Simulation summary

Ga<sub>4</sub>Ca<sub>3</sub>Si<sub>2</sub> (110) surface (C2/m), 7.8 Å thick film by DFT (r2SCAN) → γ<sub>surf</sub> 1.12 J/m^2
Cu<sub>2</sub>Ca<sub>2</sub>PAs (11-20) surface (P-6m2), 6.1 Å thick film by hybrid DFT (HSE06) (remark: doubtful: it includes the strain energy of another functional's geometry) → γ<sub>surf</sub> 1.12 J/m^2
SnCu<sub>2</sub>Sc<sub>2</sub> (100) surface (P4/mbm), 3.5 Å thick film by DFT (PBEsol) → γ<sub>surf</sub> 1.55 J/m^2
SrBiAs (Cmcm), (001) surface, 10.8 Å film by DFT (r2SCAN) → γ<sub>surf</sub> 0.46 J/m^2
Cs2AgGaCl6 (Fm-3m), (110) surface, 14.3 Å film by vdW-DF3-opt2 (remark: doubtful: it includes the strain energy of another functional's geometry) → γ<sub>surf</sub> 0.30 J/m^2
FePtPdNi (I-4m2), (100) surface, 3.8 Å film by DFT (r2SCAN) (remark: doubtful: it includes the strain energy of another functional's geometry) → γ<sub>surf</sub> 2.02 J/m^2
Ru<sub>5</sub>NbTi<sub>4</sub> (110) surface (P4/mmm), 6.5 Å thick film by r2SCAN+SOC (remark: doubtful: it includes the strain energy of another functional's geometry) → γ<sub>surf</sub> 2.68 J/m^2
Al<sub>2</sub>GaN<sub>3</sub> (10-10) surface (P31m), 9.4 Å thick film by DFT (r2SCAN) → γ<sub>surf</sub> 2.26 J/m^2
Sr<sub>4</sub>S<sub>3</sub> (10-11) surface (R-3m), 7.3 Å thick film by rev-vdW-DF2 (remark: doubtful: it includes the strain energy of another functional's geometry) → γ<sub>surf</sub> 0.92 J/m^2
Cs2SiH6 (P-3m1), (11-20) surface, 5.7 Å film by DFT (PBEsol) → γ<sub>surf</sub> 0.32 J/m^2
Pd<sub>2</sub>Te (001) surface (I4/mmm), 8.2 Å thick film by rev-vdW-DF2 (remark: doubtful: it includes the strain energy of another functional's geometry) → γ<sub>surf</sub> 1.26 J/m^2
VTi<sub>3</sub>C<sub>3</sub> (001) surface (Cmcm), 4.3 Å thick film by DFT (r2SCAN) → γ<sub>surf</sub> 1.85 J/m^2
B31 RhGe (001) surface, 9.7 Å thick film by DFT (r2SCAN) → γ<sub>surf</sub> 1.68 J/m^2
NaDySe2 (R-3m), (11-20) surface, 4.1 Å film by PBEsol+SOC → γ<sub>surf</sub> 0.63 J/m^2
Rh<sub>2</sub>UGe<sub>2</sub> (100) surface (P4/nmm), 8.3 Å thick film by rVV10 (remark: not the ground state; doubtful: it includes the strain energy of another functional's geometry) → γ<sub>surf</sub> 1.26 J/m^2
TiTa2NbMo4 (R-3m), (11-20) surface, 11.3 Å film by MACE-MPA-0 (machine-learned potential) → γ<sub>surf</sub> 2.57 J/m^2
Sn<sub>2</sub>NiPd (11-20) surface (P-3m1), 8.0 Å thick film by WC (remark: doubtful: it includes the strain energy of another functional's geometry) → γ<sub>surf</sub> 1.28 J/m^2
Ni<sub>2</sub>PdPt (11-20) surface (R-3m), 6.6 Å thick film by DFT (r2SCAN) → γ<sub>surf</sub> 1.95 J/m^2
TaNb2WC4 (R3m), (11-20) surface, 6.3 Å film by hybrid DFT (HSE06) (remark: doubtful: it includes the strain energy of another functional's geometry) → γ<sub>surf</sub> 3.14 J/m^2
α-cristobalite BeF2 (P41212), (001) surface, 8.3 Å film by hybrid DFT (HSE06) → γ<sub>surf</sub> 0.72 J/m^2
Al<sub>2</sub>Zn<sub>2</sub>Pd<sub>3</sub> (0001) surface (R-3m), 6.8 Å thick film by DFT (r2SCAN) → γ<sub>surf</sub> 1.25 J/m^2
Mo<sub>2</sub>TiSiC<sub>4</sub> (11-20) surface (P3m1), 5.0 Å thick film by PET-OMAD-S (machine-learned potential) → γ<sub>surf</sub> 1.95 J/m^2
CoIrSc<sub>2</sub> (110) surface (Fm-3m), 4.4 Å thick film by PBEsol+SOC (remark: doubtful: it includes the strain energy of another functional's geometry) → γ<sub>surf</sub> 1.81 J/m^2
Y5Sc4Rh4 (I4/m), (110) surface, 8.3 Å film by r2SCAN+rVV10+SOC (remark: doubtful: it includes the strain energy of another functional's geometry) → γ<sub>surf</sub> 1.36 J/m^2